Crystal & Symmetry & Case & Functional & Remark & Result \\
\hline
amorphous In-Ga-Zn oxide (In:Ga:Zn = 2:3:1) & - & O atom (neighbours Ga at 2.02 Å (which has 5 O), In at 2.11 Å (4 O), In at 2.14 Å (5 O); 2.54 Å from the defect) at an O vacancy (charge 0; the missing O was bonded to 2 In and 2 Ga; nearest metals Ga at 1.6 Å, In at 2.0 Å, In at 2.2 Å, Ga at 2.2 Å and Zn at 3.5 Å), 1 eV broadening, energy scale calibrated to ZnO's measured peak & r²SCAN with half a core hole & not checked against measurements; a learned potential made the glass & peak cross-section of the O K-edge absorption (1st of 3 peaks) 1.01 Mb; peak cross-section of the O K-edge absorption (2nd of 3 peaks) 0.78 Mb; peak cross-section of the O K-edge absorption (3rd of 3 peaks) 0.46 Mb \\
fluorinated bixbyite In2O3(111), F areal density 3.4 × 10¹⁴ cm⁻² & - & reaction In(tfac)2* + F* + Htfac(g) → In(tfac)3* + HF(g) (tfac = trifluoroacetylacetonate) at a top In atom (originally bonded to 3 O and 3 F), lateral cell area of 1.78 nm² & RPBE//r²SCAN+rVV10 & not checked against measurements; a state may be metastable & reaction energy of the ligand's uptake 1.91 eV \\
amorphous In-Zn-O with In:Zn = 1:2 & - & O atom (bonded to 2 In and 2 Zn; 3.19 Å from the defect) at interstitial H (charge -1; as a hydroxyl; nearest metals Zn at 2.5 Å, In at 2.8 Å, Zn at 2.9 Å, Zn at 3.1 Å and In at 3.1 Å) & DFT (r2SCAN) & not checked against measurements; a learned potential made the glass; it may ionize in a larger cell; metals trap two of the electrons, and in HSE06 such forms are almost never as stable as charge +1; without the cell's charged background, about 0.2 eV higher per unit of positive charge; with the core hole its sign may differ & initial-state O 1s binding-energy shift (relative to its element's mean in the defect-free film) 0.30 eV; initial-state O 1s binding-energy shift (relative to the same atom without the defect) 0.02 eV \\
amorphous In-Zn-O with In:Zn = 1:1 & - & O atom (bonded to 3 In; 3.69 Å from the defect) at interstitial H (charge -1; as H on metal; nearest metals In at 1.8 Å, In at 2.7 Å, Zn at 2.9 Å, In at 2.9 Å and Zn at 3.5 Å) & DFT (r2SCAN) & such values missed their lab check; a learned potential made the glass; the structure isn't a minimum in HSE06; usually not the lowest form at this charge & quadrupole coupling C_Q of ¹⁷O 5.72 MHz; field-gradient asymmetry η 0.36 \\
InGaZnO4 & P2/m & Re on Ga's site, Ga and Zn ordered in rows, charge +2, spin 1, about Cs symmetry, nucleus: O with 1 Re at 1.96 Å and 3 In at 2.25 to 2.31 Å, 1.96 Å from the atom with the most spin & PBEsol on HSE06 geometries & - & isotropic ¹⁷O hyperfine coupling a -0.56 MHz; axial ¹⁷O hyperfine coupling b (A∥ = a + 2b) 4.34 MHz; quadrupole coupling eQVzz/h of ¹⁷O -2.00 MHz; net spin on the atom (in its Voronoi cell) 0.125 electrons \\
GaAs & - & point defect Ir(Ga), charge +1, spin 1/2, about C3v symmetry, nucleus: Ga with 4 As at 2.45 to 2.46 Å, 7.97 Å from the atom with the most spin, mean of 3 alike & hybrid DFT (HSE06) & sensitive to the k-mesh; rough, as it's sensitive to the k-mesh; the isotropic part lacks core polarization & principal ⁶⁹Ga hyperfine value (smallest in size) 20.5 MHz; principal ⁶⁹Ga hyperfine value (middle in size) 20.8 MHz; principal ⁶⁹Ga hyperfine value (largest in size) 24.2 MHz \\
Ru2Al3 & I4/mmm, No. 139 & molybdenum diffusion by exchange with a vacancy, Ru-site species + V_Ru pair, chemical-potential range cut off by elemental precipitation or spontaneous vacancies, stability against other compounds not imposed & optB86b-vdW on r²SCAN geometries & the same calculation in r2SCAN missed its lab check; an upper bound; diffusion in real samples may be far faster & activation energy of diffusion with equilibrium vacancies (Ru-rich) 5.18 eV; activation energy of diffusion with equilibrium vacancies (Al-rich) 3.51 eV \\
amorphous In-Zn-O with In:Zn = 1:5 & - & O atom (bonded to 2 In and 2 Zn; 3.29 Å from the defect) at an O vacancy (charge 0; the missing O was bonded to 1 In and 3 Zn; nearest metals In at 2.1 Å, Zn at 2.2 Å, Zn at 2.5 Å, Zn at 2.7 Å and Zn at 3.1 Å) & LAK on r²SCAN geometries & such values missed their lab check; a learned potential made the glass; it may ionize in a larger cell & quadrupole coupling C_Q of ¹⁷O 3.26 MHz \\
Ge(111) with one Br on each top Ge atom & - & etch step (*Ge)3GeBr + HF(g) → (*Ge)3GeF + HBr(g) (HF replacing Br), lateral cell area of 1.25 nm² & transition-state theory on rev-vdW-DF2//r²SCAN+rVV10 & r2SCAN+rVV10 missed its lab check on barriers; a higher saddle may lie on the way & log10 of the rate of crossing the barrier in s⁻¹ (from the gas at 1 Torr, per free site, 25 °C) -15.7; log10 of the rate of crossing the barrier in s⁻¹ (from the gas at 1 Torr, per free site, 250 °C) -7.8; log10 of the rate of crossing the barrier in s⁻¹ (from the gas at 1 Torr, per free site, 600 °C) -3.5; log10 of the rate constant of crossing the barrier in s⁻¹ (from the adsorbed state, 25 °C) -9.6 \\
4H-SiC & P6_3mc, No. 186 & V(Si)–As(Si) center, hexagonal and quasi-cubic Si sites, net spin 2 μB at charge +1 and 3 μB at charge 0, metastable configuration at charge +1 & HISS & the same atoms are lower as another defect; may be a broken-symmetry spin state; the spin is unsure; this method missed its lab check & transition level above valence band (+1/0) 1.18 eV; transition level below conduction band (+1/0) 2.50 eV \\
reaction of TaBr5(g) with 5/3 NH3(g) to give TaN(s), 1/3 N2(g) and 5 HBr(g) & - & - & optB88-vdW//rev-vdW-DF2 & this method missed its lab check, putting depositions too far uphill & electronic reaction energy 2.90 eV; reaction free energy with each gas at 1 bar (200 °C) 0.78 eV; reaction free energy with each gas at 1 bar (300 °C) 0.46 eV; reaction free energy with each gas at 1 bar (400 °C) 0.14 eV \\
Si0.5Ge0.5(100)-(2×1), with one H on each dimer atom & - & F atom (in F3S; bonded to S; F-S 1.75 Å; one of 2 alike) of reacted SF4 (split into F3S (on Ge) and F (on Si)), coverage 0.82 per nm² & r²SCAN on r²SCAN+rVV10 geometries & one random arrangement of the alloy; other products may be lower & Bader charge of F (ground state) -0.66 e; Bader charge of F (with the core hole, counting its charge) 0.02 e; adsorbate's gain of Bader electrons with the core hole (which overstates the charge transfer) 0.27; range of the initial-state F 1s shifts over the like atoms (highest less lowest) 0.24 eV \\
hydroxylated anatase TiO2(001) at a terminal OH coverage of 4.7 nm⁻² & - & F atom (bonded to 2 Ti of the surface) of reacted NF3 (split into NO (with O from the slab, with no bond to the surface) and 3 × F (on Ti)), adsorbed at a surface density of 0.78 × 10¹⁴ per cm² & r²SCAN on r²SCAN+rVV10 geometries & the real surface's full reconstruction is left out; other products may be lower & Bader charge of F (ground state) -0.73 e; Bader charge of F (with the core hole, counting its charge) -0.01 e; adsorbate's gain of Bader electrons with the core hole (which overstates the charge transfer) 0.27 \\
fivefold site on the (100) surface of ScF3 & - & ligand transfer F* + AlCl(CH3)2 → CH3* + AlFCl(CH3), which hands CH3 to a top Sc atom (originally bonded to 5 F; already with 1 CH3 in place of as many F), lateral cell area of 1.62 nm² & ωB97M-V//r²SCAN+rVV10 & not checked against measurements; other bonds change too; the product has a lower form & reaction energy (from the separated reactants to the separated products) 1.85 eV; desorption energy of the gaseous product 2.25 eV \\
polar orthorhombic (Pca21) Hf0.5Zr0.5O2 with Ba on 3.12% of the cation sites and compensating vacancies on 1.56% of the O sites & - & in-plane cell vectors of the polar phase's (001) plane scaled by +1% biaxial strain, own orientation of lowest energy, one special quasi-random Zr16Hf15BaO63 cell & r²SCAN+rVV10 & - & volume per cation site 34.06 Å³; mean in-plane stress (positive if tensile) 1.9 GPa \\
amorphous In-Ga-Zn oxide (In:Ga:Zn = 2:1:3) & - & Zn atom (bonded to 5 O; 3.51 Å from the defect) at an O vacancy (charge 0; the missing O was bonded to 2 In and 1 Zn; nearest metals In at 1.7 Å, In at 2.2 Å, Zn at 2.4 Å, In at 3.0 Å and In at 3.1 Å) & LAK on r²SCAN geometries & such values missed their lab check; a learned potential made the glass & quadrupole coupling C_Q of ⁶⁷Zn 7.3 MHz \\